Relaxed structures from a DFT study of Si on Ga's site at the Ga core of the Frank partial of vacancy type in GaAs (F-43m)

They can include metastable forms and reference structures, such as a clean host or a free molecule. Learned potentials proposed many of the starting structures, and made any amorphous part.

The defect in the dipole's cell (As308Ga307Si, charge -1), relaxed in r2SCAN:
616
Lattice="21.3215 -21.2769 -1.8854 20.0624 21.2769 1.9412 0 0 16.0337" pbc="T T T"
As 23.976 -11.875 0.048
Ga 26.297 -11.037 0.028
As 26.298 -8.577 0.032
Ga 28.546 -7.605 0.008
As 33.074 -7.447 0.034
Ga 7.865 -6.639 0.043
As 28.53 -5.196 0.022
Ga 24.01 -4.541 0.039
As 7.912 -4.173 0.033
Ga 30.579 -3.865 0.029
As 35.287 -3.726 0.049
Ga 10.276 -3.616 -0.036
Ga 3.355 -2.961 0.028
As 24.067 -2.107 0.035
Ga 29.536 -1.699 0.044
Ga 26.339 -1.25 0.017
As 3.494 -0.477 0.04
As 19.109 -18.34 0.087
Ga 21.497 -17.579 0.09
As 21.587 -15.116 0.07
Ga 23.947 -14.34 0.059
Ga 16.951 -14.098 0.076
As 17.004 -11.635 0.068
Ga 19.352 -10.948 0.063
Ga 12.431 -10.407 0.075
As 19.382 -8.499 0.061
As 12.446 -7.954 0.087
Ga 21.705 -7.756 0.051
Ga 14.814 -7.392 0.057
Ga 35.273 -6.253 0.054
As 21.711 -5.311 0.051
As 14.846 -4.962 0.058
Ga 17.19 -4.328 0.065
Ga 37.641 -2.846 0.055
As 17.234 -1.909 0.087
Ga 19.546 -1.174 0.067
Ga 12.688 -0.598 0.088
As 37.702 -0.348 0.052
Ga 14.95 2.118 0.211
As 12.595 1.735 0.858
Ga 9.477 7.57 1.798
As 7.367 6.178 1.936
As 14.087 7.656 1.923
As 9.539 10.03 1.876
As 16.306 11.028 1.949
Ga 11.686 11.341 1.914
Ga 27.468 -14.294 2.033
As 27.482 -11.789 2.037
Ga 29.692 -10.62 2.015
As 29.768 -8.159 2.029
Ga 25.16 -7.758 2.039
Ga 31.894 -6.782 2.043
As 25.16 -5.304 2.041
Ga 27.424 -4.379 2.026
As 31.906 -4.274 2.032
As 4.501 -3.845 2.031
Ga 6.888 -3.175 2.044
Ga 34.054 -2.934 2.046
As 27.72 -1.942 2.023
Ga 22.972 -1.249 2.044
As 7.157 -0.672 2.033
Ga 4.809 0.309 2.023
Ga 38.951 0.456 2.048
Ga 31.861 1.033 2.016
Ga 25.329 1.956 2.013
As 4.972 2.81 2.005
As 32.161 3.496 2.016
Ga 7.384 3.602 2.01
Ga 34.554 4.04 2.022
As 25.296 4.358 2.027
As 18.533 4.524 2.045
Ga 27.641 4.896 2.002
Ga 20.817 5.305 2.025
As 34.653 6.523 2.01
As 27.733 7.333 2.016
As 20.841 7.743 1.994
Ga 30.105 7.86 2.003
Ga 23.153 8.48 1.996
Ga 16.328 8.585 1.965
As 30.125 10.313 1.999
As 23.187 10.921 1.983
Ga 25.527 11.599 1.988
Ga 18.608 11.867 1.965
As 25.564 14.045 1.977
As 18.638 14.323 1.954
Ga 20.977 15.103 1.966
As 21.046 17.562 1.957
As 22.682 -18.409 2.097
Ga 17.947 -17.486 2.091
As 25.124 -15.153 2.065
As 18.068 -15.008 2.079
Ga 20.431 -14.275 2.076
As 20.486 -11.811 2.066
As 13.543 -11.344 2.069
Ga 22.825 -11.043 2.055
Ga 15.899 -10.721 2.072
As 22.849 -8.584 2.052
As 15.922 -8.271 2.072
As 8.959 -7.574 2.052
Ga 18.27 -7.624 2.065
Ga 11.308 -6.968 2.06
As 18.295 -5.187 2.069
As 11.324 -4.489 2.063
Ga 20.61 -4.456 2.058
Ga 13.731 -4.115 2.063
As 20.672 -2.018 2.062
As 13.696 -1.722 2.069
Ga 16.07 -1.073 2.078
As 34.043 -0.291 2.053
As 23.015 1.178 2.057
As 16.252 1.318 2.09
Ga 18.518 2.094 2.06
Ga 13.982 5.259 2.129
As 11.562 4.751 2.521
As 12.742 1.494 3.379
As 10.85 6.884 3.675
Ga 12.895 8.281 3.909
As 12.893 10.716 3.924
As 15.15 14.254 3.943
As 17.506 17.601 3.947
As 19.965 20.875 3.945
Ga 26.287 -11.035 4.042
As 26.294 -8.571 4.045
As 12.448 -7.941 4.042
Ga 28.529 -7.568 4.026
As 33.08 -7.463 4.044
As 28.528 -5.165 4.035
Ga 24.022 -4.53 4.048
Ga 30.59 -3.842 4.036
As 35.288 -3.729 4.046
Ga 3.353 -2.964 4.028
Ga 29.484 -1.696 4.04
As 3.494 -0.481 3.999
As 37.708 -0.349 4.05
Ga 1.159 0.394 3.993
Ga 35.36 0.525 4.032
Ga 21.859 2.021 4.046
Ga 15.033 2.116 4.025
As 8.558 2.608 4.041
As 35.624 3.054 4.029
Ga 3.754 3.646 3.99
As 21.907 4.454 4.037
Ga 31.152 4.467 4.049
Ga 24.208 5.196 4.043
Ga 17.423 5.347 4.048
As 31.198 6.925 4.018
Ga 33.571 7.473 4.018
As 24.268 7.622 4.002
As 17.432 7.781 3.99
Ga 26.607 8.269 3.985
Ga 19.726 8.587 3.999
As 26.643 10.701 3.985
As 19.745 11.035 3.976
Ga 29.016 11.247 3.997
Ga 15.13 11.774 3.953
Ga 22.07 11.794 3.984
As 22.119 14.249 3.973
Ga 24.471 14.962 3.983
Ga 17.466 15.131 3.956
Ga 19.873 18.398 3.955
As 19.111 -18.341 4.099
Ga 21.5 -17.583 4.102
As 21.587 -15.119 4.082
Ga 23.947 -14.344 4.072
Ga 16.952 -14.101 4.08
As 23.971 -11.876 4.061
As 17.007 -11.638 4.073
Ga 19.355 -10.946 4.07
Ga 12.437 -10.393 4.058
As 19.386 -8.496 4.068
Ga 21.711 -7.752 4.058
Ga 14.813 -7.371 4.082
Ga 7.863 -6.646 4.059
Ga 35.277 -6.258 4.057
As 21.72 -5.305 4.06
As 14.837 -4.936 4.091
Ga 17.186 -4.325 4.074
As 7.902 -4.18 4.063
Ga 37.642 -2.848 4.061
As 24.077 -2.089 4.054
As 17.232 -1.906 4.063
Ga 26.372 -1.274 4.056
Ga 19.542 -1.167 4.053
Ga 12.695 -0.79 4.129
Ga 8.239 0.105 4.147
As 30.477 0.538 4.059
As 26.44 1.147 4.071
As 19.562 1.264 4.089
As 28.742 4.072 4.071
As 15.163 4.509 4.091
Ga 10.269 -3.651 4.169
Ga 11.037 3.099 4.244
As 10.343 -1.236 4.809
Si 28.599 1.834 4.782
Ga 9.561 7.335 5.793
As 9.604 9.885 5.837
As 7.352 6.144 5.901
As 13.992 7.532 5.945
Ga 11.688 11.317 5.926
Ga 27.502 -14.314 6.047
As 27.494 -11.804 6.035
Ga 29.722 -10.663 5.959
As 29.779 -8.183 6.006
Ga 25.157 -7.756 6.05
Ga 31.896 -6.783 6.04
Ga 27.427 -4.387 6.047
As 31.906 -4.268 6.043
As 4.469 -3.858 6.04
As 34.118 -0.326 6.036
Ga 4.665 0.33 6.026
Ga 31.944 0.906 6.048
As 22.948 1.168 6.043
As 4.954 2.814 5.995
As 32.177 3.425 6.041
Ga 7.379 3.597 6.015
Ga 34.553 4.033 6.035
As 25.327 4.348 6.033
Ga 27.65 5.057 6.049
Ga 20.8 5.294 6.045
As 34.654 6.517 6.025
As 27.714 7.45 6.006
As 20.853 7.735 6
Ga 30.108 7.887 6.018
Ga 16.243 8.52 5.986
Ga 23.162 8.481 6.005
As 30.132 10.335 6.006
As 23.188 10.919 5.99
As 16.282 10.984 5.965
Ga 25.532 11.579 5.996
Ga 18.588 11.845 5.977
As 25.565 14.03 5.989
As 18.627 14.308 5.964
Ga 20.968 15.095 5.973
As 21.042 17.557 5.962
As 22.693 -18.408 6.111
Ga 17.944 -17.485 6.1
As 25.141 -15.153 6.075
As 18.064 -15.006 6.088
Ga 20.427 -14.274 6.083
As 20.484 -11.81 6.075
As 13.54 -11.314 6.076
Ga 22.821 -11.042 6.065
Ga 15.902 -10.728 6.077
As 22.847 -8.582 6.062
As 15.926 -8.285 6.074
As 8.973 -7.58 6.063
Ga 18.271 -7.627 6.073
Ga 11.357 -7.094 6.074
As 25.16 -5.303 6.053
As 18.291 -5.192 6.075
As 11.408 -4.669 6.08
Ga 20.605 -4.462 6.064
Ga 13.742 -4.012 6.098
Ga 6.835 -3.173 6.058
Ga 34.074 -2.955 6.052
As 20.64 -2.026 6.065
As 27.739 -1.955 6.061
As 13.845 -1.569 6.137
Ga 22.943 -1.26 6.056
Ga 16.192 -1.033 6.085
As 6.917 -0.652 6.078
Ga 38.96 0.454 6.056
As 16.054 1.369 6.129
Ga 25.222 1.925 6.062
Ga 18.385 2.11 6.078
As 18.503 4.536 6.072
Ga 13.889 5.083 6.078
As 12.106 3.441 6.383
As 10.368 -1.19 7.34
Ga 28.614 1.82 7.283
As 10.707 6.878 7.85
Ga 12.821 8.218 7.939
As 12.877 10.677 7.937
Ga 26.297 -11.038 8.045
As 26.299 -8.577 8.048
Ga 28.548 -7.608 8.027
As 28.536 -5.199 8.042
Ga 10.277 -3.616 7.981
Ga 3.356 -2.962 8.046
Ga 26.335 -1.261 8.045
Ga 8.307 0.21 7.97
Ga 1.161 0.395 8.033
As 30.538 0.497 8.02
As 26.402 1.132 8.025
As 8.592 2.818 8.034
As 35.625 3.052 8.039
Ga 3.775 3.646 8.002
As 28.746 4.116 8.006
As 21.915 4.45 8.043
Ga 31.137 4.494 8.022
Ga 24.214 5.195 8.027
As 31.212 6.947 8.02
Ga 33.576 7.5 8.024
As 24.267 7.622 8.015
As 17.443 7.78 7.986
Ga 26.608 8.264 8.034
Ga 19.735 8.584 7.995
As 26.641 10.696 8.01
As 19.747 11.031 7.982
Ga 29.011 11.245 8.012
Ga 15.107 11.768 7.959
Ga 22.07 11.79 7.991
As 22.111 14.243 7.98
As 15.145 14.254 7.953
Ga 24.46 14.952 7.987
Ga 17.463 15.133 7.964
As 17.508 17.605 7.955
Ga 19.879 18.403 7.965
As 19.991 20.879 7.955
As 19.108 -18.34 8.106
Ga 21.497 -17.58 8.107
As 21.587 -15.116 8.086
Ga 23.947 -14.34 8.076
Ga 16.952 -14.097 8.092
As 23.976 -11.875 8.065
As 17.006 -11.634 8.085
Ga 19.353 -10.948 8.079
Ga 12.432 -10.403 8.093
As 19.382 -8.498 8.077
As 12.447 -7.951 8.103
Ga 21.706 -7.756 8.068
Ga 14.815 -7.39 8.074
As 33.074 -7.448 8.051
Ga 7.865 -6.638 8.06
Ga 35.274 -6.253 8.069
As 21.71 -5.311 8.068
As 14.846 -4.961 8.075
Ga 24.01 -4.541 8.057
Ga 17.19 -4.327 8.082
As 7.912 -4.172 8.05
Ga 30.585 -3.865 8.051
As 35.288 -3.726 8.065
Ga 37.642 -2.846 8.07
As 24.061 -2.106 8.057
As 17.233 -1.908 8.104
Ga 29.529 -1.706 8.063
Ga 19.544 -1.173 8.085
Ga 12.688 -0.598 8.105
As 3.495 -0.477 8.057
As 37.706 -0.349 8.059
Ga 35.355 0.522 8.056
As 19.571 1.258 8.05
Ga 21.868 2.017 8.056
Ga 10.696 4.379 8.139
As 15.106 4.522 8.119
Ga 17.379 5.35 8.081
Ga 14.949 2.118 8.228
As 12.595 1.735 8.876
Ga 9.477 7.57 9.814
As 14.087 7.655 9.941
As 9.539 10.029 9.893
Ga 11.686 11.34 9.932
Ga 27.467 -14.295 10.049
Ga 29.692 -10.622 10.032
As 29.767 -8.161 10.048
Ga 27.422 -4.381 10.041
As 4.501 -3.847 10.049
As 27.722 -1.947 10.041
As 34.061 -0.292 10.049
Ga 4.809 0.308 10.041
Ga 31.877 1.016 10.043
As 4.972 2.81 10.022
As 32.162 3.49 10.038
Ga 7.384 3.602 10.027
Ga 34.55 4.04 10.039
As 25.3 4.355 10.04
Ga 27.644 4.915 10.042
Ga 20.817 5.304 10.046
As 7.367 6.178 9.953
As 34.656 6.525 10.029
As 27.729 7.349 10.019
As 20.842 7.743 10.012
Ga 30.104 7.867 10.028
Ga 23.154 8.481 10.017
Ga 16.328 8.584 9.983
As 30.127 10.318 10.016
As 23.187 10.922 10
As 16.306 11.028 9.966
Ga 25.527 11.598 10.005
Ga 18.609 11.866 9.982
As 25.564 14.045 9.994
As 18.638 14.323 9.971
Ga 20.977 15.102 9.983
As 21.047 17.561 9.974
As 22.681 -18.41 10.115
Ga 17.942 -17.487 10.108
As 25.123 -15.153 10.082
As 18.067 -15.008 10.096
Ga 20.43 -14.276 10.092
As 20.485 -11.812 10.083
As 27.482 -11.79 10.054
As 13.55 -11.333 10.086
Ga 22.824 -11.045 10.071
Ga 15.903 -10.715 10.089
As 22.848 -8.586 10.069
As 15.924 -8.266 10.089
Ga 25.159 -7.761 10.055
As 8.959 -7.573 10.069
Ga 18.272 -7.622 10.082
Ga 11.308 -6.966 10.077
Ga 31.894 -6.784 10.062
As 25.158 -5.308 10.058
As 18.294 -5.186 10.086
As 11.324 -4.487 10.08
Ga 20.608 -4.457 10.075
As 31.909 -4.276 10.053
Ga 13.731 -4.115 10.08
Ga 6.888 -3.175 10.061
Ga 34.057 -2.93 10.062
As 20.669 -2.019 10.079
As 13.696 -1.722 10.087
Ga 22.968 -1.25 10.068
Ga 16.069 -1.073 10.095
As 7.157 -0.672 10.051
Ga 38.95 0.457 10.062
As 22.997 1.178 10.058
As 16.253 1.318 10.105
Ga 25.309 1.949 10.053
Ga 18.52 2.094 10.076
As 18.532 4.523 10.062
Ga 13.982 5.259 10.146
As 11.562 4.751 10.538
As 12.745 1.494 11.397
As 10.85 6.884 11.692
Ga 12.894 8.281 11.926
As 12.893 10.716 11.941
Ga 28.522 -7.576 12.043
Ga 3.352 -2.965 12.044
Ga 29.534 -1.696 12.041
As 3.492 -0.481 12.017
Ga 1.156 0.394 12.011
Ga 35.36 0.524 12.048
Ga 15.037 2.116 12.043
As 35.62 3.055 12.047
Ga 3.753 3.645 12.008
As 31.213 6.941 12.035
Ga 33.577 7.486 12.035
As 24.271 7.618 12.018
As 17.434 7.78 12.008
Ga 26.611 8.268 12.004
Ga 19.728 8.586 12.018
As 26.644 10.701 12.002
As 19.746 11.034 11.994
Ga 29.016 11.249 12.015
Ga 15.13 11.775 11.969
Ga 22.071 11.794 12.002
As 22.119 14.249 11.991
As 15.15 14.255 11.96
Ga 24.472 14.96 12.001
Ga 17.466 15.132 11.973
As 17.506 17.602 11.963
Ga 19.872 18.398 11.972
As 19.964 20.875 11.96
As 19.107 -18.341 12.116
Ga 21.498 -17.584 12.119
As 21.585 -15.12 12.1
Ga 23.945 -14.345 12.089
Ga 16.95 -14.103 12.097
As 23.969 -11.878 12.078
As 17.006 -11.639 12.09
Ga 26.285 -11.039 12.059
Ga 19.353 -10.949 12.087
Ga 12.438 -10.39 12.075
As 26.289 -8.577 12.062
As 19.383 -8.5 12.085
As 12.449 -7.939 12.059
Ga 21.707 -7.758 12.075
As 33.081 -7.464 12.062
Ga 14.813 -7.37 12.099
Ga 7.863 -6.646 12.077
Ga 35.277 -6.257 12.074
As 21.713 -5.313 12.076
As 28.514 -5.176 12.053
As 14.837 -4.935 12.108
Ga 24.013 -4.542 12.065
Ga 17.186 -4.325 12.091
As 7.902 -4.181 12.081
Ga 30.574 -3.867 12.052
As 35.288 -3.729 12.063
Ga 37.642 -2.847 12.078
As 24.075 -2.109 12.069
As 17.232 -1.906 12.081
Ga 26.353 -1.257 12.064
Ga 19.541 -1.167 12.072
Ga 12.695 -0.79 12.147
As 37.708 -0.349 12.065
As 30.555 0.496 12.052
As 26.404 1.133 12.062
As 19.563 1.263 12.105
Ga 21.862 2.018 12.064
As 8.558 2.608 12.058
As 28.74 4.105 12.06
As 15.164 4.509 12.108
As 21.911 4.452 12.054
Ga 31.126 4.485 12.057
Ga 24.217 5.19 12.061
Ga 17.424 5.346 12.066
Ga 10.269 -3.651 12.187
Ga 8.239 0.105 12.164
Ga 11.038 3.099 12.261
As 10.343 -1.236 12.827
Ga 28.623 1.809 12.805
Ga 9.56 7.336 13.81
As 7.351 6.144 13.918
As 9.603 9.885 13.854
Ga 11.687 11.317 13.943
Ga 29.722 -10.662 13.976
As 29.778 -8.183 14.023
Ga 4.664 0.33 14.042
Ga 31.955 0.882 14.05
As 4.953 2.814 14.011
As 32.16 3.418 14.045
Ga 7.379 3.597 14.032
Ga 34.531 4.031 14.049
As 25.341 4.335 14.044
Ga 27.669 5.054 14.038
As 34.653 6.516 14.04
As 27.713 7.45 14.029
As 13.992 7.533 13.962
As 20.856 7.733 14.017
Ga 30.106 7.889 14.029
Ga 16.243 8.521 14.002
Ga 23.166 8.478 14.021
As 30.133 10.338 14.023
As 23.189 10.917 14.007
As 16.281 10.985 13.982
Ga 25.534 11.574 14.016
Ga 18.588 11.846 13.994
As 25.565 14.027 14.008
As 18.627 14.309 13.982
Ga 20.967 15.096 13.99
As 21.041 17.558 13.979
As 22.692 -18.408 14.127
Ga 17.939 -17.486 14.117
As 25.141 -15.153 14.092
As 18.063 -15.007 14.105
Ga 20.426 -14.275 14.101
Ga 27.501 -14.314 14.064
As 20.483 -11.812 14.092
As 27.494 -11.804 14.052
As 13.539 -11.315 14.092
Ga 22.82 -11.043 14.082
Ga 15.901 -10.729 14.094
As 22.846 -8.583 14.08
As 15.925 -8.286 14.091
Ga 25.156 -7.756 14.067
As 8.973 -7.582 14.081
Ga 18.27 -7.628 14.09
Ga 11.357 -7.095 14.092
Ga 31.895 -6.78 14.056
As 25.159 -5.304 14.069
As 18.29 -5.193 14.092
As 11.409 -4.67 14.098
Ga 20.603 -4.463 14.081
Ga 27.422 -4.373 14.062
As 31.904 -4.267 14.058
Ga 13.742 -4.012 14.115
As 4.469 -3.859 14.056
Ga 6.835 -3.173 14.074
Ga 34.076 -2.95 14.068
As 20.641 -2.028 14.082
As 27.744 -1.943 14.065
Ga 22.946 -1.26 14.068
Ga 16.193 -1.033 14.103
As 6.916 -0.652 14.095
As 34.137 -0.33 14.062
Ga 38.953 0.454 14.076
As 22.945 1.167 14.067
As 16.059 1.37 14.148
Ga 25.226 1.906 14.05
Ga 18.393 2.108 14.098
As 18.506 4.535 14.089
Ga 13.889 5.084 14.095
Ga 20.804 5.291 14.061
As 13.846 -1.569 14.155
As 12.106 3.443 14.4
Ga 28.626 1.807 15.278
As 10.368 -1.19 15.357
As 10.706 6.879 15.867
Ga 8.306 0.21 15.986
Ga 1.159 0.395 16.049
As 30.552 0.496 16.044
As 26.409 1.137 16.039
Ga 3.774 3.646 16.018
As 28.74 4.104 16.02
Ga 31.126 4.49 16.026
Ga 24.222 5.188 16.027
As 31.212 6.944 16.03
Ga 33.574 7.499 16.037
As 24.269 7.616 16.033
As 17.443 7.78 16.002
Ga 12.821 8.218 15.956
Ga 19.735 8.583 16.01
As 12.877 10.677 15.953
As 26.642 10.69 16.033
As 19.747 11.031 15.998
Ga 29.011 11.243 16.029
Ga 15.107 11.769 15.975
Ga 22.071 11.79 16.007
As 22.111 14.243 15.997
As 15.144 14.256 15.97
Ga 24.46 14.951 16.003
Ga 17.462 15.135 15.981
As 17.507 17.606 15.972
Ga 19.878 18.403 15.982
As 19.986 20.88 15.973
Ga 35.35 0.523 16.082
As 19.578 1.257 16.074
Ga 21.878 2.015 16.078
As 8.591 2.819 16.051
As 35.618 3.052 16.053
As 21.921 4.449 16.06
As 15.107 4.522 16.136
Ga 17.379 5.35 16.097
Ga 26.611 8.255 16.054
Ga 10.696 4.381 16.156
